Computed values

According to r2SCAN+rVV10, a suspended 4-cation-layer-thick TiO2 membrane cut parallel to the (101) plane of anatase (I41/amd) (2×1 slab, 2 NH replacing as many O per surface per 39 Å² cell) (remark: not checked against measurements) has a layer-averaged bond length for cation layer 1 (layer 1 outermost, both faces averaged) of 1.932 Å and a layer-averaged bond length for cation layer 2 (layer 1 outermost, both faces averaged) of 1.947 Å.
According to r2SCAN+rVV10, a free-standing (-111) film of 5 cation layers cut from monoclinic (P21/c) Hf0.5Zr0.5O2 (Hf and Zr in alternate planes, at -1.5% biaxial strain, bare) (remark: not checked against measurements) has a ⟨d_bond⟩ in cation layer 1 from the higher-E_vac face of 2.104 Å, a ⟨d_bond⟩ in cation layer 2 from the higher-E_vac face of 2.123 Å, a ⟨d_bond⟩ in cation layer 3 from the higher-E_vac face of 2.123 Å, a ⟨d_bond⟩ in cation layer 4 from the higher-E_vac face of 2.123 Å and a ⟨d_bond⟩ in cation layer 5 from the higher-E_vac face of 2.102 Å.
According to r2SCAN+rVV10, a freestanding ZrO2 membrane with (011) faces and 8 cation layers, derived from the polar oIII polymorph (Pca2_1) (polar axis: c, adsorbed HF: 3 per face, cell area: 38 Å²) (remark: not checked against measurements) has a mean cation–anion bond length in cation layer 1 (numbered from the positively polarized face) of 2.100 Å, a mean cation–anion bond length in cation layer 2 (numbered from the positively polarized face) of 2.138 Å, a mean cation–anion bond length in cation layer 3 (numbered from the positively polarized face) of 2.139 Å, a mean cation–anion bond length in cation layer 4 (numbered from the positively polarized face) of 2.134 Å, a mean cation–anion bond length in cation layer 5 (numbered from the positively polarized face) of 2.131 Å and a mean cation–anion bond length in cation layer 6 (numbered from the positively polarized face) of 2.137 Å.
At the r2SCAN+rVV10 level, a free-standing (011) film of 8 cation layers cut from polar orthorhombic (Pca21) HfO2 (polar axis c, with 1 × (O²⁻ added on the positive face and O²⁻ taken off on the negative face) per 37 Å² cell) (remark: not checked against measurements; it may have no barrier to the lower form; only metastable) shows a mean cation–anion bond length in cation layer 1 (numbered from the positively polarized face) of 2.005 Å, a mean cation–anion bond length in cation layer 2 (numbered from the positively polarized face) of 2.112 Å, a mean cation–anion bond length in cation layer 3 (numbered from the positively polarized face) of 2.150 Å, a mean cation–anion bond length in cation layer 4 (numbered from the positively polarized face) of 2.152 Å, a mean cation–anion bond length in cation layer 5 (numbered from the positively polarized face) of 2.145 Å and a mean cation–anion bond length in cation layer 6 (numbered from the positively polarized face) of 2.123 Å.